First-principles data

Q: What does LDA on r2SCAN+rVV10 geometries give for a freestanding (101)-oriented Hf$_{0.5}$Zr$_{0.5}$O$_{2}$ thin film 8 cation layers thick, cut from the ferroelectric orthorhombic Pca2_1 phase (polar axis along c, alternating Hf and Zr planes, 1 H$_{2}$O adsorbed per 37 Å² surface cell on each side) (remark: not checked against measurements; includes the effect of the field from its faces' net charge; it may have no barrier to the lower form; only metastable)?
A: The surface excess energy per unit area relative to the parent crystal and gaseous H$_{2}$O at 0 K, averaged over both sides is 0.960 J m-2 and the E$_{form}$ from bulk monoclinic P21/c and free molecular H$_{2}$O at 0 K is 319.1 meV per cation.

Task: estimate the one-shot HSE06 on r2SCAN+rVV10 orbitals and geometries result for a freestanding (001)-oriented ZrO$_{2}$ thin film 6 cation layers thick, cut from the ferroelectric orthorhombic Pca2_1 phase (polar c axis, 1 NH$_{3}$ adsorbed on each surface per 27 Å² cell, surfaces labeled by the as-cut polarization) (remark: not checked against measurements; the film left that phase as it relaxed, and what it became depends on the search).
Answer: surface excess energy per unit area relative to the parent crystal and gaseous NH$_{3}$ at 0 K, averaged over both sides 0.768 J m-2 and E$_{form}$ from bulk monoclinic P21/c and free molecular NH$_{3}$ at 0 K 275.6 meV per cation